Computed values

We ran LDA on a (100)-oriented beta-gallium sesquioxide surface (#12) (18.2 Å film) and found that its valence band maximum below the vacuum level is 7.48 eV. We ran LDA on a neutral Ge vacancy in GeSi2 (C2/m) (under -3% of biaxial strain in the (001) plane ({311} on the underlying cubic axes), 36-atom cell, Ge-rich) and found that its E_form is 3.11 eV. We ran rVV10 on a 2D sheet of orthorhombic ordered W0.5Mo0.5Te2 (#59) (1 layer) and found that its mean distance to the closest neighbouring atom is 2.764 angstrom, its thickness between the outermost atoms is 3.658 angstrom, its cell length a is 3.592 angstrom and its lattice constant b is 6.224 angstrom. When a neutral Ga-on-As antisite (next to 4 Ga) in InGaAsP (Pmm2) (24-atom cell, from the pure elements) is calculated with optB86b-vdW (remark: doubtful: it includes the strain energy of another functional's geometry), the E_form is 1.93 eV. When a (010)-oriented orthorhombic PtNiSi2 surface (#26) (11.7 Å film) is calculated with PBE, the E_vac − EF is 4.70 eV. When the (010) surface of orthorhombic cadmium monoantimonide (CdSb) (#61) (4.1 Å film) is calculated with r2SCAN, the CBM depth below vacuum is 3.49 eV. When a (10-10)-oriented hcp elemental cadmium surface (10.2 Å film) is calculated with PBEsol, the E_vac − EF is 4.26 eV. In experiments on Cd (P63/mmc), the work function is 4.22 eV (polycrystal or average over low-index faces). We ran PET-MAD-S 1.6+D3(BJ) (machine-learned potential) on a 2D sheet of trigonal AuScSSe (#156) (1 layer) and found that its formation energy from the elements is -0.99 eV atom⁻¹.